DFT results

Mg₃TeSe₂ [Cc]
functional: HSE
calculated direct band gap: 3.26 eV
calculated SOC-corrected band gap: 3.09 eV

ErNi₄Ge [Cmmm]
functional: r²SCAN
average volume per atom: 13.5 Å3/atom

Sb₄As₂Se₃ [C2/m]
functional: r²SCAN+rVV10
average volume per atom: 27.7 Å3/atom

Mg₆SeS₅(131) surface [C2/m]
functional: r²SCAN
γ_surf: 0.46 J m⁻²

V₅Ga₂C₃(0001) surface [R-3m]
functional: GGA-PBEsol
γ_surf: 2.47 J m⁻²

Co7Ni [Fm-3m], dilute Cu solute
functional: r²SCAN
copper heat of solution: 0.35 eV
enthalpy of dissolution per Cu atom at saturation: 0.35 eV
change in crystal volume on incorporating a single copper impurity: 0.6 Å^3
solution enthalpy difference (at saturation minus from the element): 0.00 eV

chalcopyrite silver gallium ditelluride
functional: r²SCAN with spin-orbit coupling
overall single-axis fraction of the VBM spin texture (r2SCAN): 50 %
CB-edge spin splitting Δc from r2SCAN: 0.000 meV
r²SCAN linear spin-splitting constant α_CBM: 0.12 eV Å
Rashba contribution to the spin texture at the conduction band edge (r2SCAN): 0.00 %
single-axis share of the spin texture at the conduction band minimum in r²SCAN: 50 %
overall uniaxial spin fraction at the conduction band minimum in r²SCAN: 50 %

Fe₃Zn [Fm-3m]
functional: r²SCAN
calculated density: 7.96 g/cm^3
energy relative to the most stable decomposition products: 55 meV atom⁻¹
E_coh: 3.82 eV/atom
DOS at the Fermi level: 0.37 per eV per atom

BiCuTe2 [P3m1], neutral Bi vacancy
functional: r²SCAN+rVV10
change in net magnetic moment per vacancy: 0.00 Bohr magnetons

Na₄Sn₃S₈ [C2/c]
functional: r²SCAN+rVV10
formation enthalpy: -0.91 eV/atom

MnFe₇ [I4/mmm]
functional: r²SCAN
largest atomic magnetic moment: 3.46 Bohr magnetons
net magnetization: 2.67 T
spin polarization ratio at the Fermi energy (absolute value): 61 %
energy gain of the FM state over the most stable alternative spin configuration: 19 meV per magnetic atom

Ac6IrO12 [R-3], temperature: 300
functional: r²SCAN
relative weight of four-phonon processes in the scattering of heat-conducting phonons at room temperature (r2SCAN Boltzmann transport): 4.7 %
thermal-conductivity-weighted median phonon mean free path at room temperature from r2SCAN BTE calculations: 43.0 nm

YCoGe [Pnma]
functional: r²SCAN
calculated density: 6.83 g/cm^3
energy relative to the most stable decomposition products: 25 meV atom⁻¹
E_coh: 4.87 eV/atom
DOS at the Fermi level: 0.46 per eV per atom

Ba₁₆FeSc₇Mo₈O₄₈ [Fmmm]
functional: r²SCAN+U
formation enthalpy: -3.05 eV/atom

RbKO [R-3m]
functional: r²SCAN
position of the hole polaron level relative to the valence band edge: 1.08 eV
self-trapping energy of the hole polaron: 0.345 eV

AgZn3InS5 [P1], neutral Zn vacancy, Zn-rich
functional: r²SCAN
defect formation energy: 3.90 eV

Sr₃HgO [Pm-3m]
functional: r²SCAN+rVV10
net spin moment: 0.00 Bohr magnetons per atom

β-W-type Nb₃In(210) surface
functional: r²SCAN
γ_surf: 1.95 J m⁻²

Na₂MnAs₂(010) surface [Ibam]
functional: RPBE
RPBE molecular adsorption energy of N₂: -0.07 eV

Li₂Ga₇ [R3m]
functional: r²SCAN
bulk modulus: 55 GPa

Nd₃GeTe₂(010) surface [Fddd]
functional: r²SCAN
remark: on (010), next to Ge and Nd
activation barrier Ea for H₂(ads) dissociation calculated with the r2SCAN functional: 0.72 eV
r2SCAN H₂(g) dissociative chemisorption barrier: 0.545 eV
dissociative chemisorption energy of H₂ with fragments on neighbouring sites at the r²SCAN level: 0.34 eV
ETS for H₂ dissociation in r2SCAN: 0.54 eV

MgNiAl4 [Cmcm]
functional: r²SCAN
shear modulus of elasticity: 49 GPa
modulus of elasticity: 125 GPa

HfFeGe [P-62m]
functional: r²SCAN
average volume per atom: 15.5 Å3/atom

LiGeSbO₅ [Cc]
functional: r²SCAN+rVV10
formation enthalpy: -1.87 eV/atom

Y₄OsTe [Pnma], neutral Te vacancy (V(Te))
functional: r²SCAN+rVV10
change in net magnetic moment per vacancy: 1.33 Bohr magnetons

Hf5Ga3 [P63/mcm], neutral Hf vacancy, Hf-rich
functional: r²SCAN
defect formation energy: 2.70 eV

Cd4MnTeSe4 [I-4]
functional: r²SCAN+rVV10
remark: the magnetic order is undecided
largest atomic magnetic moment: 4.31 Bohr magnetons
net magnetization: 0.20 T
energy gain of the FM state over the most stable alternative spin configuration: -4 meV per magnetic atom

Co₆Al₁₉ [C2/m], Br interstitial (Brᵢ)
functional: r²SCAN
remark: with one Al atom pushed out of its site
volume occupied by a single inserted Br atom: 13.9 Å^3

CsBiS₂ [R-3m]
functional: the study of doping limits (r²SCAN+rVV10, against HSE06's band edges)
n-type dopability limit below the conduction-band minimum (CBM): -0.03 eV
p-type doping limit above the VBM: 0.52 eV

SrYAgSe₃ [Cmcm]
functional: r²SCAN
calculated bandgap energy: 1.78 eV

CaNbB₄ [Pbam], rich: B
functional: r²SCAN
surface energy of the most stable facet and termination in the B-rich limit: 0.82 J m⁻²
work function of the most stable termination of the lowest-energy surface in the B-rich limit: 2.69 eV

TiBe4 [I4/mmm], (103) surface
functional: r²SCAN
work function φ: 4.63 eV